Within HSE06 on r2SCAN geometries, a Ga atom (bonded to 4 O at 1.83 to 1.91 Å) in amorphous InGaZnO4 (a-InGaZnO4) (defect-free, quenched sample 2) (remark: such values missed their lab check; a learned potential made the glass) is found to have a NQCC C_Q for Ga-71 of 17.2 MHz.